Calculated properties

TiB2 (P6/mmm), Rh migration by the interstitial mechanism | r²SCAN (remark: not checked against measurements) | barrier to migration parallel to the (001) plane 0.74 eV | migration barrier in all three dimensions 2.30 eV | relative energy of the true interstitial configuration, referenced to the most stable configuration with the atom on a host site 0.41 eV | migration barrier for purely interstitial diffusion, without occupying a host lattice site 0.34 eV
H-terminated AlN(0001) apart from the reaction site, reaction AlCH3(g) + NH2* → NH(AlH(CH3))* (insertion in a surface bond) at a surface Al atom, θ_H = 0.75 ML, neighbouring Al site occupied by H, cell area 1.00 nm² | rev-vdW-DF2//r²SCAN+rVV10 (remark: not checked against measurements; a lower path may exist; the path was followed in a higher electronic state; the surface rearranged as it relaxed) | apparent barrier referenced to separated reactants -1.31 eV | activation energy for the back reaction 1.89 eV
Zn-O bond cleavage in Zn(OH)(H2O)2-OZn(OH)(H2O)2 (a cluster model for In, Ga, Zn or Sn oxides such as IGZO or ITO) by aqueous HBr, via initial addition of the incoming ligand to the metal, 1 M etchant as a preformed complex, 3 added explicit waters | LC-ωPBE-D3(BJ)/SMD//B3LYP-D4 (remark: this method missed its lab check; includes the metal's uptake of water; the metal may hold too few waters; forms with a further bridge, which can be much lower, were left out) | Gibbs energy of activation Δ‡G for TS1 measured from the isolated reactants (formation of the Zn-Br bond, 25 °C) -45.9 kJ/mol
β-Si3N4(0001) with 6.0 NH2/nm² and 6.0 NH/nm², band of the symmetric Si-N stretch of NH bonded to two Si (mixed with the motion of the slab's own bonds; one mode per cell) at the reacting site after the step N-H* + SiCl4 → N-SiCl3* + HCl, cell covering 1.5 square nanometres | PBEsol (remark: not checked against measurements; the product may have lower forms; less sure, as it couples to atoms that were held; rough, from few k-points) | I_IR per cell (in-plane, x + y) 49 km/mol
aqueous cleavage of the Si-O bond of SiF-O at a corner of the prism Si6O9, on the edge between its two triangles, whose other corners bear H (a cluster model of SiO2) by HF2⁻, 3 additional explicit water molecules, 1 M etchant, associative mechanism | ωB97M-V/SMD//B3LYP-D4 (remark: this method missed its lab check) | relative electronic energy of the pre-reactive complex (separated reactants set to zero) -30.0 kJ/mol | electronic energy of the first transition state (Si-F bond formation) relative to the separated reactants -28.6 kJ/mol | electronic energy change from the separated reactants to the first intermediate (adduct) -57.9 kJ/mol | electronic energy of the second transition state relative to the separated reactants, Si-F forms and H transfer -46.3 kJ/mol | ΔE_elec of INT2 (adduct) vs. separated reactants -64.2 kJ/mol | ΔE_el of the H-transfer transition state TS3 vs. separated reactants -62.4 kJ/mol
gaseous Sn(allyl)2, name: bis(allyl)tin | binary-encounter-Bethe (BEB) theory on G0W0 levels//ωB97X-D3(BJ) (remark: not checked against measurements) | total electron-impact ionization cross section at 8 eV 0.0501 Å² | total electron-impact ionization cross section at 10 eV 1.01 Å² | total electron-impact ionization cross section at 12 eV 2.44 Å² | total electron-impact ionization cross section at 15 eV 5.04 Å² | total electron-impact ionization cross section at 20 eV 9.89 Å² | total electron-impact ionization cross section at 30 eV 16.4 Å²
unsupported (111) nanosheet comprising 10 cationic layers of orthorhombic Pca21-HfO2, P_s along c, 1 × (OH⁻ on the + face, H⁺ on the − face) adsorbed per cell of area 45 Å² | r²SCAN+rVV10 (remark: the same calculation in HSE06 missed its lab check; sensitive to the arrangement of H; the k-mesh can miss a band edge) | ionisation energy I from bulk E_v at the surface with positive bound charge 7.19 eV | ionization energy from the bulk VBM at the negative polar surface 6.35 eV
nitrogen vacancy (V_N) in the vicinity of the Al2O3/GaN(0001) interface, 6.1 Å into the GaN from interface 2, the N face, (000-1), of GaN against Al2O3, total charge +2, reaction: H in the N vacancy → the vacancy + H on a nearby anion | HSE06 (remark: one path at one site in one model; the products have a lower arrangement; not checked against measurements) | barrier height for the reverse reaction 0.99 eV | energy change of the reaction (products minus reactants) 1.37 eV
TiSi (Pnma), He bound to the Si vacancy, He coordinated by 3 Ti | PBEsol on rescaled r²SCAN geometries (remark: not checked against measurements) | E_b of interstitial He to the vacancy (no ZPE, E_b > 0 for attraction) 2.74 eV | energy released when the vacancy captures an interstitial He atom (positive if exothermic, with r²SCAN zero-point correction) 2.75 eV
non-crystalline In–Ga–Zn oxide with [In]:[Ga]:[Zn] = 1:1:2, In atom (neighbours O at 2.07, 2.08, 2.11 and 2.12 Å; nearest metal Zn at 2.91 Å; 4.34 Å from the defect) at an O vacancy with one H 3.6 Å away (charge 0; as H on metal; the missing O was bonded to 1 In, 1 Ga and 2 Zn; the metals nearest to the vacant site are In at 2.0 Å, In at 2.0 Å, Zn at 2.1 Å, Ga at 2.6 Å and Zn at 3.3 Å) | LAK on r²SCAN geometries (remark: not checked against measurements; a learned potential made the glass; it may ionize in a larger cell; the isotropic part lacks core polarization; this form is never the stable one in HSE06) | isotropic hyperfine parameter a for In-115 130 MHz | smallest-magnitude eigenvalue of the In-115 hyperfine matrix 129 MHz | ¹¹⁵In HFCC (intermediate-magnitude principal component) 129 MHz | largest-magnitude eigenvalue of the In-115 hyperfine matrix 132 MHz
amorphous In-Ga-Zn oxide (In:Ga:Zn = 2:3:1), O atom (bonded to 3 Ga and 1 Zn; to 1 In and 3 Ga without the defect; 2.65 Å from the defect) at interstitial H (charge -1; as H on metal; nearest metals Ga at 1.6 Å, In at 1.9 Å, Ga at 2.9 Å, In at 3.3 Å and Ga at 3.4 Å) | r²SCAN (remark: not checked against measurements; a learned potential made the glass; usually not the lowest form at this charge; includes a lasting rearrangement of the glass; without the cell's charged background, about 0.2 eV higher per unit of positive charge; with the core hole its sign may differ) | initial-state O 1s core-level shift (CLS) from the mean O binding energy in the defect-free film 0.04 eV | O 1s binding energy shift without final-state effects, relative to the same atom in the absence of the defect 0.15 eV
reaction Ru(acac)3* + H* → Ru(acac)2* + Hacac* on Al/Ru-terminated RuAl(110), Hacac: acetylacetone (enol), acac: acetylacetonate | r²SCAN+rVV10//rev-vdW-DF2 (remark: the same calculation in rev-vdW-DF2 missed its lab check; the energy of spin polarization is rev-vdW-DF2's; the path may rise further; the barrier may be far too high, as the path may not begin at the reactant's lowest pose; only an estimate, as no saddle converged; the slab's lower magnetic state isn't used) | activation energy relative to the separately adsorbed reactants 2.29 eV
the reaction Al(EtCp)* → Al* + (EtCp)* on Al-terminated NiAl(100) | r²SCAN+rVV10//rev-vdW-DF2 (remark: the same calculation in rev-vdW-DF2 missed its lab check; an adsorbate's ring lies on the surface, and has nearly left its metal; the barrier may be far too high, as the path may not begin at the reactant's lowest pose) | E_a from the adsorbed reactant 0.45 eV
Si dangling bond with three N back-bonds plus an added H atom near the interface between Si3N4 and GaN(1-100), 5.0 Å from interface 2 on the amorphous Si3N4 side | HSE06 (remark: one site in one model; a lower structure may be missing; a form with H as a separate proton is probably lower; not checked against measurements) | hydrogen binding energy relative to the interstitial 4.6 Å inside amorphous Si3N4, with the Fermi level at the GaN valence band maximum (positive if bound) -5.43 eV | energy gained by binding H, relative to interstitial H 4.6 Å into a-Si3N4, for E_F at the centre of the GaN gap -2.22 eV
Al3Sc (Pm-3m), L12 structure, tension along [111] at a constant pressure of 8 GPa, other stresses relaxed, stress and strain taken relative to the hydrostatic state | r²SCAN | volume change at 1% tensile strain 0.7 % | volume change at 2.5% tensile strain 1.7 % | volume change at 5% tensile strain 3.5 % | volume change at 7.5% tensile strain 5.4 % | volume change at 10% tensile strain 7.3 % | volume change at 12.5% tensile strain 9.4 %
Zn2SnO4 (P4122) with Cl at 1.56% of the O positions and a dopant density of 7.7×10^20 cm^-3, periodic array of neutral dopants, site beside 3 Zn and 1 Sn, at the undoped r2SCAN lattice, no spin-orbit coupling | r²SCAN (remark: not checked against measurements) | theoretical forbidden energy gap of the dopant-free host 2.006 eV